Within r2SCAN+rVV10, CrSi2-type NbGe2 (remark: doubtful: it includes the strain energy of another functional's geometry) is found to have a formation energy from the elements of -0.36 eV atom⁻¹. As measured, it has a formation enthalpy of -20.8 kcal/mol, or -0.301 eV/atom (298 K).

The (0001) surface of hcp Y (P63/mmc) (11.1 Å film) was studied in DFT-LDA (remark: doubtful: it includes the strain energy of another functional's geometry), where its E_surf equals 1.24 J m⁻².

The (11-20) surface of gallium aluminum phosphide GaAl2P3 (P3m1, #156) (slab thickness = 7.7 Å) was studied in PET-OMAD-S (machine-learned potential), where its E_surf equals 0.97 J m⁻².

The (100) surface of double perovskite Sr2NiWO6 (I4/m, #87) (slab thickness = 8.4 Å) was studied in GGA-PBE (remark: not the ground state), where its maximum site-projected spin moment equals 1.495 Bohr magnetons.